Computed values

Task: estimate the r²SCAN result for tetragonal actinium nickel antimonide (AcNi2Sb2) (P4/nmm).
Answer: E_form -0.7 eV/atom

Q: What does r²SCAN give for orthorhombic intermetallic Sr2Pt2Al (Immm)?
A: The magnetic moment per atom is 0.0 μB per atom.

Q: What does r²SCAN give for orthorhombic calcium platinum oxide (CaPtO3) (Cmcm) (temperature: 300)?
A: The relative weight of four-phonon processes in the scattering of heat-conducting phonons at 300 K (r2SCAN Boltzmann transport) is 5 % and the phonon MFP at 50% of cumulative κ_L at 300 K from the Boltzmann transport equation with r2SCAN is 47.6 nm.

Q: What does r²SCAN give for BaAuBH4 (R3m)?
A: The magnetic moment per atom is 0.0 μB per atom.

Task: estimate the r²SCAN result for rhombohedral scandium tantalum nitride (Sc4TaN5) (R-3m).
Answer: magnetic moment per atom 0.0 μB per atom

Task: estimate the r²SCAN result for ThRh2B2 (I4/mmm).
Answer: mass per unit volume 10.44 g/cm3, decomposition energy (negative if stable) 136 meV/atom, cohesion energy 6.54 eV/atom and Fermi-level density of states 0.30 per eV per atom

Q: What does r2SCAN+rVV10 give for orthorhombic rubidium tin trichloride (Cmcm)?
A: The V/N is 30 Å³/atom.

Q: What does G0W0 from r2SCAN (with r2SCAN's spin-orbit coupling added) give for orthorhombic lithium orthogermanate (Cmcm)?
A: The computed spin-orbit-corrected G0W0 minimum direct gap is 7.69 eV and the computed minimum direct gap minus fundamental gap from G0W0 with spin-orbit coupling is 0.00 eV.

Task: estimate the r²SCAN result for cubic protactinium sulfide (PaS) (Fm-3m).
Answer: V/N 21 Å³/atom

Task: estimate the r²SCAN result for NiAs-type scandium monotelluride (P63/mmc).
Answer: V/N 26 Å³/atom

Task: estimate the r2SCAN+rVV10 result for orthorhombic potassium azide (Pnnm).
Answer: B_0 20 GPa
In experiments on KN3 (I4/mcm), the bulk modulus is 18.6 GPa.

Q: What does r²SCAN give for Nb2Se (P4/nmm)?
A: The minimum plasma frequency over all directions is 1.60 eV, the plasma frequency maximized over polarization directions is 3.30 eV, the RMS Fermi velocity v_F,rms is 3.12 10⁵ m/s, the bulk resistivity times mean free path, ρ_0λ is 21.6 10⁻¹⁶ Ω m², the resistivity times electron mean free path along the axis where the product is smallest is 16.4 10⁻¹⁶ Ω m² and the resistivity scaling figure of merit ρ_0 × λ (worst axis) is 58.2 10⁻¹⁶ Ω m².

Task: estimate the r²SCAN result for hexagonal intermetallic NaSn2 (P6/mmm).
Answer: second-largest principal plasma energy ħω_p as a fraction of the largest 0.49

Q: What does r²SCAN give for Ca2BN2 (I4/mmm)?
A: The largest atom-resolved magnetic moment is 0.08 Bohr magnetons, the saturation magnetic polarisation J_s is 0.13 T and the spin polarization ratio at the Fermi energy (absolute value) is 20 %.

Task: estimate the HSE06 result for CsP2ON3 (Ima2).
Answer: computed band gap E_g 5.5 eV

Q: What does r2SCAN+rVV10 give for cubic cesium sodium cobalt fluoride (Cs2NaCoF6) (Fm-3m) (NSP calculation)?
A: The mass per unit volume is 4.95 g/cm3 and the cohesion energy is 4.11 eV/atom.